| Formula | Symmetry | Case | Theory | Result |
|---|---|---|---|---|
| Hf2ZrO6 | Immm | - | GW (G₀W₀@PBEsol) | calculated lowest direct bandgap 5.051 eV |
| Ge4Si3Sn | Amm2 | biaxial ε∥ = -2%, (010) plane | DFT-PBEsol | average volume per atom 23.0 Å3/atom |
| HfMoP2 | P-3m1 | - | SevenNet-l3i5 (machine-learned potential) | average volume per atom 16.6 Å3/atom |
| Co5CuSn2 | Pmm2 | - | DFT (LDA) | calculated Eg 0.00 eV |
| Tl2Ba2CuO6 (Tl-2201) | I4/mmm | - | DFT-PBEsol | near-Fermi-level density of states (DOS, window half-width ≈ 0.4 eV) 0.129 states/eV per atom |
| NaCl-type magnesium telluride | - | - | DFT-PBE | orientationally averaged electronic relative permittivity εr,∞ 8.864; direction-averaged n(0) 2.977; optical birefringence (extraordinary minus ordinary) 0.000 |
| Li4In3GaSe8 | R3m | +1% biaxial strain in the (0001) plane | DFT-PBE | average volume per atom 26.7 Å3/atom |
| O6SnSr2Zr | I4/m | lattice parameters set to Sr2SnTiO6 values | DFT-PBEsol | mean nearest-neighbour distance 2.111 Å; average Zr-site bond length (6 nearest neighbors) 2.032 Å |
| brookite titanium dioxide | - | +3% (100) biaxial strain, out-of-plane dimension fixed | SevenNet-0 (machine-learned potential) | lowest Γ-point phonon frequency excluding acoustic modes (imaginary reported as negative) 64.29 cm⁻¹ |
| AlInO3 | Cm | - | MACE-MPA-0 (machine-learned potential) | G_VRH 39.03 GPa; VRH Young's modulus 102.1 GPa; VRH Poisson's ratio 0.308; longitudinal wave speed cL in a polycrystal 5.133 km s⁻¹; transverse sound velocity vt of the polycrystalline aggregate 2.702 km s⁻¹; elastic Debye temperature θD 395.2 K |
| Sn3SrNb2O9 | P-3m1 | - | BLYP | directional harmonic mean hole mass ⟨1/mh*⟩⁻¹ 0.681 m0 |
| WMoC2 | Pmm2 | - | SevenNet-0 (machine-learned potential) | average volume per atom 10.5 Å3/atom |